DFT results

[RPBE] Ru diffusion along the Σ11 (113)[1-10] symmetric tilt grain boundary in fcc Ir (remark: the same calculation in r2SCAN missed its lab check): energy barrier for migration along [1-10] of the pair formed by Ru on an Ir site and an Ir vacancy = 1.21 eV, energy barrier for migration along [33-2] of the pair formed by Ru on an Ir site and an Ir vacancy = 2.36 eV